Calculated properties

When LaCo2GeP (I4mm, #107) is calculated with MACE-MPA-0 (machine-learned potential) (remark: without LO-TO splitting), the maximum zone-center phonon frequency (no LO-TO splitting) is 317 cm^-1. When Ti3WAl4 (C2/m, #12) is calculated with EAM (force field) (remark: without LO-TO splitting), the maximum zone-center phonon frequency (no LO-TO splitting) is 297 cm^-1. When ZrMoS3Te (P3m1) is calculated with r²SCAN+rVV10 (remark: without LO-TO splitting), the maximum zone-center phonon frequency (no LO-TO splitting) is 366 cm^-1. When LaTiPt2Zn (I-4m2, #119) (+2.25% biaxial strain in the (100) plane, other dimensions held) is calculated with SevenNet-l3i5 (machine-learned potential) (remark: without LO-TO splitting), the maximum zone-center phonon frequency (no LO-TO splitting) is 183 cm^-1. We ran SevenNet-l3i5+D3(BJ) (machine-learned potential) on Be4ZnS5 (R3m, #160) (remark: without LO-TO splitting) and found that its maximum zone-center phonon frequency (no LO-TO splitting) is 635 cm^-1. When CdSnZn2Te4 (I-4) (+0.75% uniaxial strain along [001]) is calculated with HSE06 (remark: without LO-TO splitting), the maximum zone-center phonon frequency (no LO-TO splitting) is 168 cm^-1. When AlGaTe3 (Cc, #9) is calculated with r2SCAN (remark: without LO-TO splitting), the maximum zone-center phonon frequency (no LO-TO splitting) is 338 cm^-1. We ran PBEsol on FePtPdNi5 (P4/mmm, #123) (remark: without LO-TO splitting) and found that its maximum zone-center phonon frequency (no LO-TO splitting) is 286 cm^-1. We ran r2SCAN on LiCdPTe4 (I-4, #82) (-2.4% uniaxial strain along [110], other dimensions held) (remark: without LO-TO splitting) and found that its maximum zone-center phonon frequency (no LO-TO splitting) is 357 cm^-1. We ran HSE06 on TiMnCoSn (F-43m) (+3% biaxial strain in the (001) plane) (remark: without LO-TO splitting) and found that its maximum zone-center phonon frequency (no LO-TO splitting) is 288 cm^-1. We ran PBEsol on Co4Ti3Fe (Im-3m) (remark: without LO-TO splitting) and found that its maximum zone-center phonon frequency (no LO-TO splitting) is 314 cm^-1. We ran PBEsol on Mg3Zn2O5 (C2/m, #12) (+1.5% biaxial strain in the (010) plane, other dimensions held) (remark: without LO-TO splitting) and found that its maximum zone-center phonon frequency (no LO-TO splitting) is 529 cm^-1.